formula; symmetry; functional; remark; result
LaCoNiAs2; F222; r2SCAN meta-GGA; doubtful: it relaxed to a cell whose proportions differ from the given one's by over 8%; "DOS near EF (about ±0.4 eV) 0.492 states/eV per atom; electron spin polarization in an energy window around EF -6.97 %; highest spin magnetic moment among all atomic sites 1.399 Bohr magnetons"
K2CdThTe2S2; P2/m; PET-MAD-S 1.6+D3(BJ) (machine-learned potential); -; Debye temperature from elastic constants 206.8 K
Na2Li2SnO4; C2/m; DFT (PBEsol); -; CBM effective mass 0.38 m₀
Hg3Se2Te; P3m1; DFT (PBEsol); -; formation enthalpy -0.17 eV per atom